Simulation summary

HSE06 with spin–orbit coupling predicts that electrons in the conduction band of LiMg2RuH7 (space group #194) has a Seebeck coefficient (1e+18 cm⁻³ doping, 600 K) of -672 uV/K, a Seebeck coefficient (1e+19 cm⁻³ doping, 600 K) of -474 uV/K, a Seebeck coefficient (1e+20 cm⁻³ doping, 600 K) of -280 uV/K and a Seebeck coefficient (1e+21 cm⁻³ doping, 600 K) of -117 uV/K.

r²SCAN with spin–orbit coupling predicts that p-type conduction in La2NCl3 (space group #72) has a Seebeck coefficient (1e+18 cm⁻³ doping, 600 K) of 746 uV/K, a Seebeck coefficient (1e+19 cm⁻³ doping, 600 K) of 548 uV/K, a Seebeck coefficient (1e+20 cm⁻³ doping, 600 K) of 353 uV/K and a Seebeck coefficient (1e+21 cm⁻³ doping, 600 K) of 179 uV/K.